DFT results

| Compound | Case | Method | Remark | Result |
|---|---|---|---|---|
| O2* dissociation to 2 O* on Ir(111) pre-covered with 9.7 O atoms/nm² | A = 1.03 nm² | rev-vdW-DF2 | this method missed its lab check on clean surfaces' barriers; the layer rearranges into a higher form than its reference, and a lower one may exist; the barrier may be too high, as the path starts above the reactants' lowest state; the search may have missed a lower arrangement of the layer | intrinsic activation energy of the surface step, from the adsorbed reactant 0.36 eV |
| low-density a-InGaZnO4 model with ρ = 5.53 g·cm⁻³ | O atom (bonded to 2 Ga and 1 Zn; 2.83 Å from the defect) at an O vacancy holding one H (charge -1; as H on metal; the missing O was bonded to 1 Ga and 2 Zn; nearest metals Zn at 1.8 Å, Zn at 2.5 Å, Ga at 2.7 Å, Zn at 3.4 Å and Ga at 3.8 Å) | LAK on r2SCAN geometries | such values missed their lab check; a learned potential made the glass; metals trap two of the electrons, and in HSE06 such forms are almost never as stable as charge +1 | ¹⁷O quadrupolar coupling constant C_Q 4.23 MHz |
| gas-phase dissociative ionization e⁻ + Rh(acac)(CO) → Rh(CO)⁺ + acac + 2 e⁻ | acac: acetylacetonato | PBE0-D3(BJ)//ωB97X-D3(BJ) | not checked against measurements | 0 K thermochemical limit for the reaction 11.21 eV |
| AlMe2Cl adsorbed on bare amorphous Al2O3 | coverage 0.90 per nm², reacted: split into AlC2H6 (on Al and O) and Cl (on Al), 1 Al-Cl bond opened | RPBE-D3//r2SCAN+rVV10 | not checked against measurements; one small patch, and a learned potential made the glass; counts from the monomer, though the vapour can be largely dimers; other products may be lower | energy change on reactive adsorption of the gas-phase molecule (negative if exothermic) -2.75 eV |
| a single W adatom on diamond(111), with one H on each top C atom | - | DFT (PBEsol) | the same calculation in r2SCAN+rVV10 missed its lab check on barriers; a lower site between the capping atoms may have been missed | minimum activation energy for surface diffusion by hopping 0.008 eV |
| formation of MoO(SiH2ClO)ClF2 from MoO2F2 and SiH2Cl2 via gas-phase addition | - | PW6B95-D3(BJ)//ωB97X-D3(BJ) | not checked against measurements | ΔH_rxn at 298 K -51.6 kJ mol⁻¹ |
| gaseous SiF2Br | name: bromodifluorosilyl radical | B2GP-PLYP-D3(BJ)//ωB97X-D3(BJ) | not checked against measurements | vertical ionisation energy (VIE) 9.74 eV; EA_vert 1.76 eV; electron affinity E(optimized neutral) − E(optimized anion) 2.68 eV; anion vertical electron detachment energy (VEDE) 3.51 eV |
| gas-phase oxidative addition Ru(Me-amd)2(CO) + NH3 → RuH(Me-amd)2(NH2)(CO) | Me-amd: N,N'-dimethylacetamidinate | transition-state theory with Eckart tunneling on ωB97M-V//ωB97X-D3(BJ) | this method missed its lab check on rates; may be far slower at low pressure | base-10 logarithm of the high-pressure-limit probability of reaction per collision at 100 °C -18.6; base-10 logarithm of the high-pressure-limit probability of reaction per collision at 200 °C -15.8; base-10 logarithm of the high-pressure-limit probability of reaction per collision at 300 °C -13.8; base-10 logarithm of the high-pressure-limit probability of reaction per collision at 400 °C -12.4 |
| Si3N4 glass | reaction Si-N + NH3 → Si-NH2 + H-N of one molecule with one Si-N bond, single typical site: bond length 1.74 Å, Si under attack with 4 N neighbors, departing N with 3 Si neighbors and angles to the bond of 118° and 124° | r2SCAN+rVV10 | a learned potential made the glass; the highest of 2 saddles; the attacked bond doesn't fully break; a higher saddle may lie on the way | theoretical Γ-point band gap of the cell at the transition state 3.10 eV |
| β-gallium oxide | substitutional Ag on the Ga site (Ag_Ga), most stable configuration of each charge state | HSE06 hybrid DFT | the supercell may bias an open shell's anisotropy; not checked against measurements | change in charged-state formation energy at E_F = VBM, q = -1, hydrostatic ΔV/V = -1.5% 175 meV; change in charged-state formation energy at E_F = VBM, q = -1, hydrostatic ΔV/V = +1.5% -172 meV; formation enthalpy change of the defect in charge state -1 with -2% equibiaxial strain in the (001) plane, Fermi energy at the valence-band edge 340 meV; formation enthalpy change of the defect in charge state -1 with +2% equibiaxial strain in the (001) plane, Fermi energy at the valence-band edge -473 meV; strain-induced shift in formation energy for charge state q = -1 with E_F at the valence band maximum, uniaxial stress along [100], ε = -1% 17 meV; strain-induced shift in formation energy for charge state q = -1 with E_F at the valence band maximum, uniaxial stress along [100], ε = +1% -22 meV |
| SrTiO3 (perovskite, 4 f.u.) with Y-for-Ti substitution (×2) and O vacancy (×1) | most stable configuration found, stress-free, Pm symmetry, pseudocubic setting (a ≤ b ≤ c) | r2SCAN+rVV10 | not checked against measurements; omits the quantum motion that keeps real SrTiO3 non-polar; includes local shifts around the defects | average a-axis polar displacement of titanium atoms 0.030 Å; mean polar off-centring of titanium along the b axis 0.056 Å; mean polar displacement Δ_Ti along c 0.000 Å; point-charge polarization with formal ionic charges 2.3 μC/cm² |
| ferroelectric orthorhombic hafnium oxide | substitutional F on the O site (F_O), charge 0, spin 1/2, on the O site with 3 Hf at a mean 2.10 Å, about C1 symmetry, nucleus: Hf with 7 O at 2.03 to 2.27 Å, 5.77 Å from the atom with the most spin | PBEsol on HSE06 geometries | hardly checked against measurements for such a metal; this charge is never the stable one; the electron may be partly the host's own; the orbital term is left out, and may be large; the isotropic part lacks core polarization | ¹⁷⁷Hf isotropic hyperfine parameter a_iso 14.8 MHz; b(¹⁷⁷Hf) in A∥ = a + 2b 0.38 MHz |
| atomic Ru adsorbed on Ru(0001) precovered with 9.8 CO per nm² | 1.02 nm² cell | r2SCAN+rVV10//rev-vdW-DF2 | the same calculation in rev-vdW-DF2 missed its lab check on clean surfaces | E_f vs. bulk Ru 1.28 eV; ΔE_ads relative to the clean surface (positive = weaker adsorption) -0.09 eV |
| Σ13 (320)/[001] symmetric tilt CSL boundary in an fcc Ag bicrystal | - | r2SCAN meta-GGA | not checked against measurements | W_sep 1.75 J/m2 |
| interstitial H near the interface of amorphous Al2O3 on amorphous InGaZn4O7 | 1.5 Å into the amorphous Al2O3 from interface 2, bonded to 1 O at charge +1, bonded to 2 In at charge -1 | HISS | one site in one model; shallow levels aren't counted | stable defect charge from VBM to CBM of amorphous InGaZn4O7 1 e |
| cyclo[CH2CH2CH2CHCHCH] adsorbed on W(110) | - | r2SCAN+rVV10//rev-vdW-DF2 | the same calculation in rev-vdW-DF2 missed its lab check | formation energy relative to CH4(g) and H2(g) 3.95 eV |